DFT results

We ran PBEsol on orthorhombic CoB4 (space group Pnnm, orthorhombic) (remark: without LO-TO splitting) and found that its highest-frequency Γ mode without LO–TO splitting is 916 cm-1. When trigonal PbSiN2 (space group P3m1, trigonal) is calculated with PBE+D3(BJ) (remark: without LO-TO splitting), the highest-frequency Γ mode without LO–TO splitting is 927 cm-1. We ran EAM (force field) on orthorhombic AlCuTi2 (space group Pmmm, orthorhombic) (remark: doubtful: it relaxed to a cell whose proportions differ from the given one's by over 8%; without LO-TO splitting) and found that its highest-frequency Γ mode without LO–TO splitting is 297 cm-1. When rhombohedral NbScC2 (space group R-3m, rhombohedral) is calculated with PBEsol (remark: without LO-TO splitting), the highest-frequency Γ mode without LO–TO splitting is 696 cm-1. When Fe2Co5 (space group C2/m) is calculated with PET-OMat-S (machine-learned potential) (remark: without LO-TO splitting), the highest-frequency Γ mode without LO–TO splitting is 275 cm-1. When Sc2InAlN4 (space group R-3m) is calculated with PET-OMat-S (machine-learned potential) (remark: without LO-TO splitting), the highest-frequency Γ mode without LO–TO splitting is 652 cm-1. When orthorhombic PtZrGe2 (space group Pmn21, orthorhombic) is calculated with PET-OMat-S (machine-learned potential) (remark: without LO-TO splitting), the highest-frequency Γ mode without LO–TO splitting is 227 cm-1. When trigonal NiFeMn (space group P3m1, trigonal) is calculated with PBEsol (remark: without LO-TO splitting), the highest-frequency Γ mode without LO–TO splitting is 343 cm-1.